Computed values

W (Pm3̄n, No. 223), F trapped at a vacancy, the lowest of the inequivalent W sites, F next to 3 W, including the vacancy's formation, F taken from F2 gas / r2SCAN+rVV10 on rescaled r2SCAN geometries (remark: not checked against measurements) / dissolution energy neglecting zero-point vibrations 2.45 eV / solution energy E_sol with r²SCAN ZPE 2.48 eV
single interstitial Sc atom in a-Al₂O₃, defect charge +3, EF at mid-gap, mean over cells (lowest-energy site in each) / PBEsol on r2SCAN geometries (remark: not checked against measurements; a learned potential made the glass) / heat of solution relative to bulk Sc -3.57 eV / insertion energy relative to an isolated Sc atom -8.11 eV
an extra Cu atom in amorphous SiOCN with 11% H, charge -1, Fermi level at mid-gap, mean over cells' lowest sites / r²SCAN (remark: not checked against measurements; the glass is a bond-switching model) / heat of solution relative to bulk Cu 2.16 eV / insertion energy relative to an isolated Cu atom -1.73 eV
an extra Sn atom in amorphous Al2O3, charge +4, Fermi level at mid-gap, mean over cells' lowest sites / r²SCAN (remark: not checked against measurements; a learned potential made the glass) / heat of solution relative to bulk Sn 4.35 eV / insertion energy relative to an isolated Sn atom 1.22 eV
single interstitial Cu atom in a-In₂O₃, defect charge +2, EF at mid-gap, mean over cells (lowest-energy site in each) / r2SCAN+rVV10 on r2SCAN geometries (remark: not checked against measurements; a learned potential made the glass) / heat of solution relative to bulk Cu -1.26 eV / insertion energy relative to an isolated Cu atom -5.39 eV
Ti5Si3 (P63/mcm), Au on Ti's site, the lowest of the inequivalent sites, rich limits set by the pure elements or spontaneous vacancies, ignoring other compounds / RPBE on r2SCAN geometries (remark: not checked against measurements) / E_sol(Au), Ti-rich, μ_Au = E_bulk(Au) 1.27 eV / E_sol(Au), Si-rich, μ_Au = E_bulk(Au) 0.07 eV
Al₃Sc (Pm3̄m, No. 221), N trapped at a vacancy of Sc, N neighboring 4 Al and 1 Sc, vacancy creation included, reference states: N₂(g) for added N, elemental scandium for removed Sc / RPBE on rescaled r2SCAN geometries (remark: not checked against measurements) / dissolution energy neglecting zero-point vibrations 1.83 eV / solution energy E_sol with r²SCAN ZPE 1.84 eV
an extra Rb atom in amorphous InGaZnO4, charge +1, Fermi level at mid-gap, mean over cells' lowest sites / HSE06 on r2SCAN geometries (remark: not checked against measurements; a learned potential made the glass) / insertion energy relative to an isolated Rb atom -2.77 eV
IrSi (Pnma), O trapped at a vacancy of Si, O next to 2 Si and 1 Ir, including the vacancy's formation, O taken from O2 gas, removed Si referred to the pure element / RPBE on rescaled r2SCAN geometries (remark: not checked against measurements) / dissolution energy neglecting zero-point vibrations 2.53 eV / solution energy E_sol with r²SCAN ZPE 2.56 eV
Ta₂N (P3̄1m, No. 162), Alᵢ defect / optB86b-vdW on r2SCAN geometries (remark: not checked against measurements; it pushes an atom of N off its site) / heat of solution of Al from bulk aluminum 6.03 eV
TiAl (P4/mmm, No. 123), S trapped at a vacancy of Al, S neighboring 8 Ti and 4 Al, vacancy creation included, reference states: S₂(g) for added S, elemental aluminum for removed Al / r2SCAN+rVV10 on rescaled r2SCAN geometries (remark: not checked against measurements; run without spin, though r2SCAN would give the crystal moments) / dissolution energy neglecting zero-point vibrations -0.55 eV / solution energy E_sol with r²SCAN ZPE -0.55 eV
OSG network (SiCOH) of composition Si₃₀C₁₀O₅₅H₃₀ with a third as many CH3 groups as silicon atoms, one Ne atom, guest in the most stable position of one cell, its centre 3.03 Å from the nearest atom of the empty glass, nearest guest–host pair Ne–O at 3.04 Å / PBE0-D3(BJ) on r2SCAN+rVV10 geometries (remark: not checked against measurements; the glass is a bond-switching model) / energy of solution from the gas phase (negative if energetically favourable) -0.08 eV